First-principles data

DFT-r2SCAN gives Ta2P5 in Pnma a shortest P–P distance of 2.15 Å and a Ta–P nearest-neighbor distance of 2.51 Å.
DFT-r2SCAN predicts that ThMgZn4 in P6/mmm has a shortest Zn–Zn distance of 2.50 Å, a Mg–Zn nearest-neighbor distance of 2.90 Å and a Th–Zn nearest-neighbor distance of 3.22 Å.
r2SCAN+U gives BiFePaO6 in Cmm2 a Fe–O nearest-neighbor distance of 1.96 Å, a Bi–O nearest-neighbor distance of 2.11 Å and a Pa–O nearest-neighbor distance of 2.12 Å.
DFT-r2SCAN gives MgZnO2 in R-3m a Zn–O nearest-neighbor distance of 1.74 Å and a Mg–O nearest-neighbor distance of 2.10 Å.
DFT-r2SCAN gives MgZrPt in Pnma a Zr–Pt nearest-neighbor distance of 2.67 Å and a Mg–Pt nearest-neighbor distance of 2.82 Å.
r2SCAN+rVV10 predicts that YIn2GaS6 in C2/c has a Ga–S nearest-neighbor distance of 2.27 Å, an In–S nearest-neighbor distance of 2.47 Å and an Y–S nearest-neighbor distance of 2.72 Å.
r2SCAN+rVV10 gives Ba2SeS6 in P-1 a shortest S–S distance of 2.05 Å, a Se–S nearest-neighbor distance of 2.24 Å and a Ba–S nearest-neighbor distance of 3.14 Å.
DFT-r2SCAN gives Rh4ZnAl5 in P4/mmm a Rh–Al nearest-neighbor distance of 2.54 Å and a Zn–Al nearest-neighbor distance of 2.66 Å.
DFT-r2SCAN gives TiGaAl4 in Cmc2_1 a Ga–Al nearest-neighbor distance of 2.72 Å, a Ti–Al nearest-neighbor distance of 2.75 Å and a shortest Al–Al distance of 2.79 Å.
DFT-r2SCAN predicts that LiMgAl3H12 in P2_1/c has an Al–H nearest-neighbor distance of 1.60 Å, a Mg–H nearest-neighbor distance of 1.88 Å and a Li–H nearest-neighbor distance of 1.90 Å.
r2SCAN+rVV10 gives PdSe2 in Cmce a Pd–Se nearest-neighbor distance of 2.50 Å.
r2SCAN+rVV10 gives Nb4H3Se2S6 in P-6m2 a Nb–H nearest-neighbor distance of 1.94 Å, a Nb–S nearest-neighbor distance of 2.48 Å and a H–Se nearest-neighbor distance of 2.59 Å.
r2SCAN+rVV10 predicts that Rb2U2S5 in Cmce has a U–S nearest-neighbor distance of 2.70 Å and a Rb–S nearest-neighbor distance of 3.29 Å.
r2SCAN+rVV10 gives K4Np3S8 in R-3m a Np–S nearest-neighbor distance of 2.70 Å and a K–S nearest-neighbor distance of 3.00 Å.
DFT-r2SCAN predicts that Hg7P6Br4 in P2_1/c has a shortest P–P distance of 2.19 Å, a Hg–P nearest-neighbor distance of 2.42 Å and a Hg–Br nearest-neighbor distance of 3.02 Å.
DFT-r2SCAN gives BaPtO3 in C2/m a Pt–O nearest-neighbor distance of 2.03 Å and a Ba–O nearest-neighbor distance of 2.75 Å.
r2SCAN+rVV10 predicts that Li2Hf(BO3)2 in P-3 has a B–O nearest-neighbor distance of 1.37 Å, a Li–O nearest-neighbor distance of 1.92 Å and a Hf–O nearest-neighbor distance of 2.09 Å.
r2SCAN+rVV10 predicts that C13H16N4O2 in P21212 has a H–O nearest-neighbor distance of 0.98 Å, a H–N nearest-neighbor distance of 1.02 Å, a C–H nearest-neighbor distance of 1.08 Å, a C–O nearest-neighbor distance of 1.25 Å, a C–N nearest-neighbor distance of 1.34 Å and a shortest C–C distance of 1.39 Å.
DFT-r2SCAN gives Sc6Ge2AsS3 in C2/m a Sc–Ge nearest-neighbor distance of 2.66 Å, a Sc–S nearest-neighbor distance of 2.68 Å and a Sc–As nearest-neighbor distance of 2.69 Å.
DFT-r2SCAN predicts that LiTl3Sb2S6 in C2/m has a Sb–S nearest-neighbor distance of 2.61 Å, a Li–S nearest-neighbor distance of 2.62 Å and a Tl–S nearest-neighbor distance of 3.09 Å.
DFT-r2SCAN gives MgZr6Rh5 in Immm a Zr–Rh nearest-neighbor distance of 2.66 Å and a Mg–Zr nearest-neighbor distance of 2.88 Å.
DFT-r2SCAN gives KNa2HgF8 in P2/m a shortest F–F distance of 1.96 Å, a Hg–F nearest-neighbor distance of 2.08 Å, a Na–F nearest-neighbor distance of 2.28 Å and a K–F nearest-neighbor distance of 2.66 Å.
DFT-r2SCAN gives Sc4Mo3 in Cmme a shortest Mo–Mo distance of 2.68 Å and a Sc–Mo nearest-neighbor distance of 2.77 Å.
DFT-r2SCAN gives MgV4Rh5 in P4/mmm a V–Rh nearest-neighbor distance of 2.55 Å and a Mg–Rh nearest-neighbor distance of 2.76 Å.